Formula, System, Method, Remark, O 1s BE shift (initial state only) vs. mean O BE of the defect-free film [eV], Initial-state O 1s core-level shift (CLS) from the same atom's binding energy in the pristine structure [eV]
non-crystalline In-Ga oxide of metal composition In:Ga = 1:1, "O atom (bonded to 2 In and 1 Ga; 2.93 Å from the defect) at interstitial H (charge -1; as a hydroxyl; nearest metals Ga at 2.6 Å, In at 2.6 Å, In at 2.6 Å, In at 2.7 Å and In at 3.2 Å)", r2SCAN meta-GGA, "not checked against measurements; a learned potential made the glass; it may ionize in a larger cell; metals trap two of the electrons, and in HSE06 such forms are almost never as stable as charge +1; without the cell's charged background, about 0.2 eV higher per unit of positive charge; with the core hole its sign may differ", -0.38, 0.03